Simulation summary

Formula; Symmetry; System; Theory; Substitution energy [eV]
Sc4RuZnGa2; R-3m; Ir substituting for Ru, 1 in 4; r2SCAN+D3(BJ)-ATM; -0.82